Calculated properties

compound & space group & case & functional & remark & result \\
\hline
CsTlCu$_2$Cl$_4$ & I222 & - & vdW-DF2 & - & orientationally averaged effective hole mass (harmonic average) 2.207 m_e \\
BaAuSn (11$\bar{2}$0) surface & P6$_3$/mmc & 7.0 Å thick & r2SCAN meta-GGA & doubtful & electronic DOS in a window of about ±0.2 eV centered on the Fermi energy 1.019 states/eV per atom \\
Co$_5$Pt$_4$Ni$_4$ (101) surface & I4/m & 10.2 Å thick & DFT (PBEsol) & - & net magnetic moment μ 1.03 μB per atom \\
TiSn4S2Se8 & P3m1 & neutral S-on-Se antisite (site 4 of 8), 45-atom cell & HSE06+D3 & - & mean outward relaxation of the nearest neighbours around the defect -0.024 Å; maximum host-atom displacement 0.029 Å \\
VMo2 & I4/mmm & - & rev-vdW-DF2 & - & electronic DOS in a window of about ±0.2 eV centered on the Fermi energy 0.540 states/eV per atom; average band velocity magnitude at E$_F$ 6.790 10⁵ m/s \\
Sr$_2$PtNiO$_6$ (11$\bar{2}$0) surface & R$\bar{3}$ & 11.1 Å thick & r2SCAN meta-GGA & doubtful: the gap is so narrow that the bands may be crossed or inverted & calculated band gap E$_g$ 0.06 eV \\
LiNbO3-type zinc metatitanate & R3c & As-on-O substitution, on 1 of 24 sublattice sites & r²SCAN+rVV10 & - & net spin magnetisation per cell 1 μ_B; maximum spin magnetic moment on a single atom 0.332 μ_B \\
GeSi$_4$ (101) surface & I4$_1$/amd & 11.5 Å layer with hydrogen surface passivation & MS-B86bl & - & valence band maximum below the vacuum level 4.70 eV \\
Fr$_2$ZnSe$_2$ & Ibam & - & r2SCAN meta-GGA & - & cell parameter a 7.605 Å; b 14.74 Å; c 6.732 Å \\
CsLuTe$_2$ (11$\bar{2}$0) surface & R$\bar{3}$m & 4.4 Å thick & DFT (PBEsol) & - & valence band maximum below the vacuum level 4.82 eV \\
YIrPtSi$_2$ & P4/nmm & neutral vacancy on the Si sublattice (5-fold site), supercell of 40 atoms & r²SCAN+SOC & - & electronic DOS in a window of about ±0.4 eV centered on the Fermi energy 0.335 states/eV per atom \\
HfTaSe$_2$Te$_2$ & P2/m & two-dimensional (2D) nanosheet, thickness 1 layer & r²SCAN+D3(BJ) & - & heat of formation -0.83 eV atom⁻¹ \\
NiNb2S6 & C2/m & - & r²SCAN+rVV10 & - & electronic DOS in a window of about ±0.4 eV centered on the Fermi energy 0.156 states/eV per atom \\
W4C3 & R-3m & (11-20) surface, 4.5 Å film & r²SCAN+rVV10 & - & electronic DOS in a window of about ±0.2 eV centered on the Fermi energy 0.568 states/eV per atom \\
Co$_3$Ir$_3$Cu$_2$Al$_6$ & Pm & - & r2SCAN meta-GGA & - & net magnetic moment μ 0.40 μB per atom \\
SrRh$_2$SiGe & I4mm & neutral vacancy on the Ge sublattice, relative to the pure elements, supercell of 25 atoms & PET-MAD-S 1.6 (machine-learned potential) & - & energy of formation 2.58 eV \\
zirconium germanate & C2/c & Sc-on-Zr substitution, on 1 of 4 sublattice sites & DFT (PBEsol) & doubtful: it relaxed to a cell whose proportions differ from the given one's by over 8% & calculated largest gap near E$_F$ 3.881 eV; calculated occupied-unoccupied gap 0.000 eV \\
Ti$_2$WRu$_6$Al$_3$ & P$\bar{3}$m1 & Hf-on-Ti substitution, on 1 of 6 sublattice sites & DFT (PBEsol) & - & electronic DOS in a window of about ±0.4 eV centered on the Fermi energy 0.508 states/eV per atom \\
CaFe$_2$Si$_2$ (101) surface & I4/mmm & 3.6 Å thick & HSE12s & - & calculated band gap E$_g$ 0.00 eV \\
Rh$_2$PdSb & I4/mmm & neutral vacancy on the Rh sublattice, relative to the pure elements, supercell of 32 atoms & DFT (PBEsol) & - & energy of formation 0.35 eV \\
Y$_2$IrRh & Fm$\bar{3}$m & Pd-on-Ir substitution, on 1 of 8 sublattice sites & DFT (PBEsol) & - & energy of substitution -0.17 eV \\
Sr2Au3Ga4Bi & P-4m2 & neutral Ga vacancy (site 1 of 3), 30-atom cell, from the pure elements & DFT (PBEsol) & doubtful: it relaxed to a cell whose proportions differ from the given one's by over 8% & energy of formation 1.49 eV \\
CoPtSe4 & - & neutral Se-on-Co antisite in a sheet, 36-atom cell & DFT (PBEsol) & - & workfunction 5.32 eV \\
MgCdTe2 & Pmn21 & neutral Mg vacancy, 32-atom cell & DFT (PBEsol) & - & calculated largest gap near E$_F$ 1.376 eV; calculated occupied-unoccupied gap 0.000 eV \\
Mg2Zn4SSe5 & P3m1 & neutral Mg vacancy (site 1 of 2), 48-atom cell, from the pure elements & r²SCAN+D3(BJ) & - & energy of formation 5.25 eV \\
Tl2SeBr6 & I4/m & neutral Se-on-Br antisite (site 1 of 2), 36-atom cell & DSH & - & calculated occupied-unoccupied gap 1.820 eV; net spin magnetisation per cell 1 μ_B; maximum spin magnetic moment on a single atom 0.557 μ_B \\
ZrNb$_3$C$_3$ (11$\bar{2}$0) surface & R3m & 4.7 Å thick & r²SCAN+SOC & - & workfunction 3.40 eV \\
Ba3FeRuZnO9 & P3m1 & - & SevenNet-0 (machine-learned potential) & not the ground state & largest normal-mode wavenumber at the simulation cell's Brillouin-zone center 621.6 cm^-1; mixing enthalpy with respect to P$\bar{3}$m1 Ba$_3$Ru$_2$ZnO$_9$ and P$\bar{3}$m1 Ba$_3$Fe$_2$ZnO$_9$ -45.02 meV atom⁻¹ \\
CsCd$_4$P$_3$ & P4/mmm & neutral vacancy on the P sublattice (4-fold site), supercell of 32 atoms & DD-RSH-CAM & - & calculated occupied-unoccupied gap 0.000 eV; maximum spin magnetic moment on a single atom 0.098 μ_B \\
La$_3$Ni$_2$Si$_3$ (001) surface & Cmcm & 7.6 Å thick & DFT (PBEsol) & - & electronic DOS in a window of about ±0.2 eV centered on the Fermi energy 1.348 states/eV per atom \\
Sc$_3$RhNi$_2$SiGe$_2$ & Amm2 & - & LAK & doubtful: it includes the strain energy of another functional's geometry & mixing enthalpy with respect to Amm2 Sc$_3$RhNi$_2$Ge$_3$ and Amm2 Sc$_3$RhNi$_2$Si$_3$ -14.14 meV atom⁻¹ \\
GeSi7 & R-3m & As substituting for Si (next to 6 Si), 1 in 28 & DFT (PBEsol) & - & electronic DOS in a window of about ±0.4 eV centered on the Fermi energy 0.450 states/eV per atom \\